r²SCAN gives FeMn2Si (I4/mmm) a plasma frequency of 3.89 eV, a v_F,rms of 4.12 ×10⁵ m/s, a ρ_0λ product of 14.2 ×10⁻¹⁶ Ω m², a lowest Drude plasma frequency of 2.29 eV, a plasma frequency along the direction where it is highest of 4.48 eV and an electrical resistivity times electron mean free path (ρ·λ) for transport along the best axis of 10.9 ×10⁻¹⁶ Ω m². r²SCAN predicts that aluminum niobate (AlNbO4) (P2/c) has a magnitude of e²qQ/h at the Nb site of 90.8 MHz and a position of the highest-frequency peak in the niobium NQR spectrum of 15.1 MHz. HSE gives CuGeAsTe (R3m) a calculated band gap E_g of 0.00 eV. r²SCAN predicts that PuAc6O12 (R-3) has a magnetic moment at the Pu site of 2.12 Bohr magnetons. r²SCAN+rVV10 gives C12H14CdN4O7S (Cc) a Cd–N nearest-neighbor distance of 2.30 Å. r²SCAN gives In5AgMg6 (Cmmm) an elastic tensor component C11 of 83.9 GPa, an elastic tensor component C12 of 30.8 GPa, an elastic tensor component C13 of 36.3 GPa, an elastic tensor component C22 of 85.0 GPa, an elastic tensor component C23 of 35.1 GPa and an elastic tensor component C33 of 81.7 GPa. r²SCAN shifted to the HSE06 gap gives AlAuZr (F-43m) a refractive index n (λ → ∞) of 4.39, an ε_∞ of 19.3, an index of refraction at 589 nm of 5.45, a photon energy at which the direct absorption coefficient reaches 1 μm⁻¹ of 0.87 eV, a calculated absorption onset energy minus bandgap of 0.01 eV and a photon energy at which the direct absorption coefficient reaches 10 μm⁻¹ of 1.31 eV. r²SCAN+U gives CrBaP2O7 (P-1) a net spin moment of 0.00 μB per atom.